First-principles data

Compound, Symmetry, Method, Remark, E_form [eV atom⁻¹]
AsW, P63mc, LDA, doubtful: it includes the strain energy of another functional's geometry, 0.43
PtSeTe, P3m1, rSCAN, doubtful: it includes the strain energy of another functional's geometry, -0.40